DFT results

At the the RPA on a second structure type (on r2SCAN's orbitals) level, alpha-silver gallate shows a RPA relative energy of the chalcopyrite phase of 62 meV per atom and an absolute value of ΔE<sub>RPA</sub> relative to the chalcopyrite-type structure of 62 meV per atom.

At the the RPA on a second structure type (on r2SCAN's orbitals) level, NaScTe2 (R-3m) shows a RPA relative energy of the chalcopyrite phase of 268 meV per atom and an absolute value of ΔE<sub>RPA</sub> relative to the chalcopyrite-type structure of 268 meV per atom.